DFT results

Within r²SCAN+rVV10, urea (CH4ON2) (P-421m) is found to have a density ρ of 1.43 g/cm³, an energy relative to competing phases of 2 meV atom⁻¹ and a cohesive energy of the solid of 4.26 eV atom⁻¹. stannite-type Cu2ZnSiTe4 was studied in r²SCAN+rVV10, where its density ρ equals 5.80 g/cm³, its energy relative to competing phases equals 11 meV atom⁻¹ and its cohesive energy of the solid equals 3.30 eV atom⁻¹. Measurements on it find a density of 5.77 g/cm³ (stannite, 300 K, X-ray). Al1 Cu1 Se1 Te1 (No. 9) was studied in r²SCAN+rVV10, where its density ρ equals 5.12 g/cm³, its energy relative to competing phases equals 15 meV atom⁻¹ and its cohesive energy of the solid equals 3.82 eV atom⁻¹. Within r²SCAN, Bi1 La1 O6 Sr2 (No. 14) is found to have a density ρ of 6.47 g/cm³, an energy relative to competing phases of -16 meV atom⁻¹ and a cohesive energy of the solid of 5.28 eV atom⁻¹. Within r²SCAN, cesium manganese ferrocyanide (No. 225) is found to have a density ρ of 3.07 g/cm³, an energy relative to competing phases of -1 meV atom⁻¹ and a cohesive energy of the solid of 5.51 eV atom⁻¹. Fe9 Ti2 Y1 (No. 127) was studied in r²SCAN, where its density ρ equals 6.78 g/cm³, its energy relative to competing phases equals -7 meV atom⁻¹, its cohesive energy of the solid equals 4.75 eV atom⁻¹ and its DOS at E_F equals 0.55 per eV per atom. Within r²SCAN, Al6 Ca2 Zn3 (No. 189) is found to have a density ρ of 3.37 g/cm³, an energy relative to competing phases of 25 meV atom⁻¹, a cohesive energy of the solid of 3.01 eV atom⁻¹ and a DOS at E_F of 0.31 per eV per atom. Within r²SCAN, ordered Mg0.5Zn0.5Te0.5S0.5 (No. 156) is found to have a density ρ of 4.02 g/cm³, an energy relative to competing phases of 64 meV atom⁻¹ and a cohesive energy of the solid of 3.16 eV atom⁻¹. wolframite-type manganese molybdate (No. 13) was studied in r²SCAN+U, where its density ρ equals 5.20 g/cm³ and its energy relative to competing phases equals -78 meV atom⁻¹. As measured, MnMoO4 (C2/m) has a density of 4.05 g/cm³. Within r²SCAN+U, Ba1 Mn1 O4 Rb1 (No. 62) is found to have a density ρ of 4.74 g/cm³ and an energy relative to competing phases of -29 meV atom⁻¹. Ce3 Ge1 O8 (No. 121) was studied in r²SCAN, where its density ρ equals 6.58 g/cm³, its energy relative to competing phases equals 54 meV atom⁻¹ and its cohesive energy of the solid equals 6.40 eV atom⁻¹. AlB2-type yttrium diboride was studied in r²SCAN, where its density ρ equals 5.04 g/cm³, its energy relative to competing phases equals -5 meV atom⁻¹, its cohesive energy of the solid equals 6.13 eV atom⁻¹ and its DOS at E_F equals 0.28 per eV per atom. Experimentally, it has a density of 5.07 g/cm³ (AlB2 type, X-ray density). Ge1 Nb5 Se8 (No. 12) was studied in r²SCAN, where its density ρ equals 6.71 g/cm³, its energy relative to competing phases equals 190 meV atom⁻¹, its cohesive energy of the solid equals 4.80 eV atom⁻¹ and its DOS at E_F equals 0.37 per eV per atom. Cr2 N1 Rh2 (No. 123) was studied in r²SCAN, where its density ρ equals 8.82 g/cm³, its energy relative to competing phases equals 253 meV atom⁻¹, its cohesive energy of the solid equals 4.71 eV atom⁻¹ and its DOS at E_F equals 1.02 per eV per atom. Cd3SeS2 (Cmc21) was studied in r²SCAN+rVV10, where its density ρ equals 5.09 g/cm³, its energy relative to competing phases equals 2 meV atom⁻¹ and its cohesive energy of the solid equals 2.91 eV atom⁻¹. Na6 O1 Te2 (No. 225) was studied in r²SCAN, where its density ρ equals 3.05 g/cm³, its energy relative to competing phases equals 67 meV atom⁻¹ and its cohesive energy of the solid equals 2.67 eV atom⁻¹. Li3 Pr1 S3 (No. 148) was studied in r²SCAN, where its density ρ equals 2.93 g/cm³ and its energy relative to competing phases equals 28 meV atom⁻¹. C1 P2 Sc4 (No. 55) was studied in PBEsol, where its density ρ equals 3.46 g/cm³, its energy relative to competing phases equals 10 meV atom⁻¹ and its DOS at E_F equals 0.79 per eV per atom. Within r²SCAN, Mg2PdIn (F-43m) is found to have a density ρ of 6.14 g/cm³, an energy relative to competing phases of 63 meV atom⁻¹, a cohesive energy of the solid of 2.88 eV atom⁻¹ and a DOS at E_F of 0.23 per eV per atom. Within r²SCAN, Ge1 La2 Mg1 O6 (No. 148) is found to have a density ρ of 6.66 g/cm³, an energy relative to competing phases of -22 meV atom⁻¹ and a cohesive energy of the solid of 6.17 eV atom⁻¹. Al2 Ga1 P3 (No. 9) was studied in r²SCAN, where its density ρ equals 2.93 g/cm³, its energy relative to competing phases equals 3 meV atom⁻¹ and its cohesive energy of the solid equals 4.03 eV atom⁻¹. Within r²SCAN, ordered Mg0.2Zn0.8Se (No. 82) is found to have a density ρ of 4.83 g/cm³, an energy relative to competing phases of 9 meV atom⁻¹ and a cohesive energy of the solid of 2.99 eV atom⁻¹. Mo1 Os3 (No. 194) was studied in r²SCAN, where its density ρ equals 19.26 g/cm³, its energy relative to competing phases equals -7 meV atom⁻¹, its cohesive energy of the solid equals 7.55 eV atom⁻¹ and its DOS at E_F equals 0.77 per eV per atom. O9 Sn1 V3 (No. 9) was studied in r²SCAN+U, where its density ρ equals 4.03 g/cm³ and its energy relative to competing phases equals 69 meV atom⁻¹. Within PBEsol, BaGe7N10 (Pc) is found to have a density ρ of 5.19 g/cm³ and an energy relative to competing phases of 34 meV atom⁻¹. MnCu4In (P63mc) was studied in r²SCAN, where its density ρ equals 8.55 g/cm³, its energy relative to competing phases equals -11 meV atom⁻¹, its cohesive energy of the solid equals 3.60 eV atom⁻¹ and its DOS at E_F equals 0.27 per eV per atom. Co2 Fe2 Ge1 (No. 166) was studied in r²SCAN, where its density ρ equals 8.73 g/cm³, its energy relative to competing phases equals 11 meV atom⁻¹, its cohesive energy of the solid equals 4.70 eV atom⁻¹ and its DOS at E_F equals 0.28 per eV per atom. Within PBEsol, N1 Sc2 (No. 166) is found to have a density ρ of 3.70 g/cm³, an energy relative to competing phases of 20 meV atom⁻¹ and a DOS at E_F of 0.69 per eV per atom. Within r²SCAN, Al4 Ba7 Ge9 (No. 42) is found to have a density ρ of 4.91 g/cm³, an energy relative to competing phases of 2 meV atom⁻¹, a cohesive energy of the solid of 3.80 eV atom⁻¹ and a DOS at E_F of 0.37 per eV per atom. alumotantite (aluminum tantalate) was studied in r²SCAN, where its density ρ equals 7.52 g/cm³, its energy relative to competing phases equals -27 meV atom⁻¹ and its cohesive energy of the solid equals 7.03 eV atom⁻¹. Experiment gives AlTaO4 (Pbcn) a density of 7.47 g/cm³ (alumotantite). Within r²SCAN, α-zinc metaphosphate (No. 15) is found to have a density ρ of 3.63 g/cm³, an energy relative to competing phases of -35 meV atom⁻¹ and a cohesive energy of the solid of 5.03 eV atom⁻¹. When ZnP2O6 (amorphous) is measured, the density is 2.88 g/cm³ (melt-quenched glass). NaC10NF14 (P-1) was studied in r²SCAN, where its density ρ equals 2.20 g/cm³, its energy relative to competing phases equals 296 meV atom⁻¹ and its cohesive energy of the solid equals 4.81 eV atom⁻¹.